We ran harmonic transition-state theory on r2SCAN+rVV10//rev-vdW-DF2 on the reaction AlI* → Al* + I* on Al/Cu-terminated θ-CuAl2(101) (remark: the same calculation in rev-vdW-DF2 missed its lab check on barriers) and found that its lg(k_fwd/s⁻¹) at 200 °C is 10.6, its lg(k_fwd/s⁻¹) at 300 °C is 10.8, its lg(k_fwd/s⁻¹) at 400 °C is 11.0, its log10 of the backward rate constant in site⁻¹ s⁻¹ at 300 °C and unit coverages is 8.1 and its log10 γ at 300 °C, γ = reaction probability per gas-surface collision is 0.0.
When the reaction (Cp)* → cyclo[CCHCHCHCH]* + H* on Ir(211) precovered with 5.5 O per nm² (1.09 nm² cell) is calculated with harmonic transition-state theory on rev-vdW-DF2 (remark: this method missed its lab check on clean surfaces' barriers), the lg(k_fwd/s⁻¹) at 200 °C is 4.0, the lg(k_fwd/s⁻¹) at 300 °C is 5.7, the lg(k_fwd/s⁻¹) at 400 °C is 6.9 and the log10 of the backward rate constant in site⁻¹ s⁻¹ at 300 °C and unit coverages is 6.2.
We ran harmonic transition-state theory on rev-vdW-DF2 on WBr5* dissociation into WBr4* and Br* on the Si-terminated (112) surface of tetragonal WSi2 with 6.4 preadsorbed Cl atoms per nm² (1.24 nm² cell) (remark: this method missed its lab check on clean surfaces' barriers; the surface itself rearranges; the layer rearranges into a higher form than its reference, and a lower one may exist; the layer has a lower arrangement that the search missed; may include a further rebuilding of the surface; may be too fast, as any rise to the separated fragments isn't counted) and found that its lg(k_fwd/s⁻¹) at 200 °C is 10.4, its lg(k_fwd/s⁻¹) at 300 °C is 10.8 and its lg(k_fwd/s⁻¹) at 400 °C is 11.0.
We ran harmonic transition-state theory on r2SCAN+rVV10//rev-vdW-DF2 on the reaction Hf(NH2)Br4* → Hf(NH)Br4* + H* on Hf/N-terminated HfN(100) (remark: the same calculation in rev-vdW-DF2 missed its lab check on barriers) and found that its lg(k_fwd/s⁻¹) at 200 °C is -0.4, its lg(k_fwd/s⁻¹) at 300 °C is 1.9, its lg(k_fwd/s⁻¹) at 400 °C is 3.5 and its log10 of the backward rate constant in site⁻¹ s⁻¹ at 300 °C and unit coverages is -3.8.
When the reaction Al(EtCp)Cl2* → Al(EtCp)Cl* + Cl* on Al/Ir-terminated IrAl(110) is calculated with harmonic transition-state theory on optB88-vdW//rev-vdW-DF2 (remark: the same calculation in rev-vdW-DF2 missed its lab check on barriers; an adsorbate's ring lies on the surface, and has nearly left its metal), the lg(k_fwd/s⁻¹) at 200 °C is 8.2, the lg(k_fwd/s⁻¹) at 300 °C is 9.0, the lg(k_fwd/s⁻¹) at 400 °C is 9.6 and the log10 of the backward rate constant in site⁻¹ s⁻¹ at 300 °C and unit coverages is 9.0.
When the reaction Ti(N(CH3)2)2Cl2* → Ti(N(CH3)2)2Cl* + Cl* on Al-terminated Al3Ti(110) precovered with 8.6 Cl per nm² (1.4 nm² cell) is calculated with harmonic transition-state theory on RPBE//rev-vdW-DF2 (remark: the surface itself rearranges; the layer rearranges into a higher form than its reference, and a lower one may exist; may include a further rebuilding of the surface; the layer is metastable; only an estimate, as no saddle converged; may be too fast, as any rise to the separated fragments isn't counted; the reactant is unbound in this method, so this means little), the lg(k_fwd/s⁻¹) at 200 °C is -8.5, the lg(k_fwd/s⁻¹) at 300 °C is -4.9 and the lg(k_fwd/s⁻¹) at 400 °C is -2.4.
When the cleavage of CF3C(O)CHC(CF)O* into CF2C(O)CHC(CF)O* and F* on Al/Cu-terminated η2-CuAl(001) (setting with b shortest and a longest) is calculated with harmonic transition-state theory on r2SCAN+rVV10//rev-vdW-DF2 (remark: the same calculation in rev-vdW-DF2 missed its lab check on barriers), the lg(k_fwd/s⁻¹) at 200 °C is 10.2, the lg(k_fwd/s⁻¹) at 300 °C is 10.6, the lg(k_fwd/s⁻¹) at 400 °C is 10.9 and the log10 of the backward rate constant in site⁻¹ s⁻¹ at 300 °C and unit coverages is -3.4.
When the elementary step cyclo[CH(SiH3)CHCHCHCH]* → cyclo[CH(SiH2)CHCHCHCH]* + H* on ZrSi2(021) with Si termination (lattice setting c < a < b) is calculated with harmonic transition-state theory on rev-vdW-DF2 (remark: this method missed its lab check on barriers; the barrier may be too low, as DFT didn't follow the whole path), the lg(k_fwd/s⁻¹) at 200 °C is 7.1, the lg(k_fwd/s⁻¹) at 300 °C is 8.0, the lg(k_fwd/s⁻¹) at 400 °C is 8.6, the log10 of the backward rate constant in site⁻¹ s⁻¹ at 300 °C and unit coverages is 1.5 and the log10 γ at 300 °C, γ = reaction probability per gas-surface collision is 0.0.
We ran harmonic transition-state theory on r2SCAN+rVV10//rev-vdW-DF2 on the decomposition of surface-bound SiBr3N(CH3)2 to surface-bound N(CH3)2 and SiBr3 on silicon-terminated Mo5Si3(110) (remark: the same calculation in rev-vdW-DF2 missed its lab check on barriers; only an estimate, as no saddle converged; further bonds break past the saddle) and found that its lg(k_fwd/s⁻¹) at 200 °C is 11.8, its lg(k_fwd/s⁻¹) at 300 °C is 11.9, its lg(k_fwd/s⁻¹) at 400 °C is 11.9, its log10 of the backward rate constant in site⁻¹ s⁻¹ at 300 °C and unit coverages is 1.6 and its log10 γ at 300 °C, γ = reaction probability per gas-surface collision is -0.6.
When HCl* decomposition into Cl* + H* on aluminum/rhodium-terminated RhAl(110) with 8.9 oxygen atoms per nm² already adsorbed (1.01 nm² cell) is calculated with harmonic transition-state theory on RPBE//rev-vdW-DF2 (remark: the surface itself rearranges; an adsorbed state may be short-lived; only a state on top of the layer, and a chemisorbed one may have been missed; the saddle has no imaginary mode on a rigid slab; may include a further rebuilding of the surface), the lg(k_fwd/s⁻¹) at 200 °C is 11.0, the lg(k_fwd/s⁻¹) at 300 °C is 11.2 and the lg(k_fwd/s⁻¹) at 400 °C is 11.3.
We ran harmonic transition-state theory on optB88-vdW//rev-vdW-DF2 on the step SiI* + H* → HI* + Si* on Si-terminated HfSi(210) with axes ordered b < c < a (remark: the same calculation in rev-vdW-DF2 missed its lab check on barriers; the path's real top is probably higher; only an estimate, as no saddle converged) and found that its log10 of the site-normalized forward rate constant in s⁻¹ at unit coverages, 200 °C is 0.7, its log10 of the site-normalized forward rate constant in s⁻¹ at unit coverages, 300 °C is 2.9, its log10 of the site-normalized forward rate constant in s⁻¹ at unit coverages, 400 °C is 4.5 and its log10 of the backward rate constant in site⁻¹ s⁻¹ at 300 °C and unit coverages is 11.1.
When the reaction MoCl4* → MoCl3* + Cl* on Mo(110) precovered with 3.6 C2H5 per nm² (1.12 nm² cell) is calculated with harmonic transition-state theory on rev-vdW-DF2 (remark: this method missed its lab check on clean surfaces' barriers; it may split as it lands; may be too fast, as any rise to the separated fragments isn't counted; further bonds break past the saddle), the lg(k_fwd/s⁻¹) at 200 °C is 11.1, the lg(k_fwd/s⁻¹) at 300 °C is 11.5 and the lg(k_fwd/s⁻¹) at 400 °C is 11.7.